TlAlPAs [I41md, #109], fixed ScAlPAs cell
functional: DFT (LDA)
density of states within about 0.2 eV of the Fermi level: 0.407 states/eV per atom

NiPt2AgAl4 intermetallic [Pmmm, #47]
functional: MACE-MPA-0 (machine-learned potential)
remark: doubtful: it relaxed to a cell whose proportions differ from the given one's by over 8%; without LO-TO splitting
highest zone-center phonon: 358 cm⁻¹

lead iodide PbI2, 2D sheet, under an in-plane biaxial strain of +0.5%
functional: WC
electron effective mass: 0.25 electron masses

NSe2 [Im-3, #204]
functional: HSE06+D3(BJ)
volume: 21.9 Å³ per atom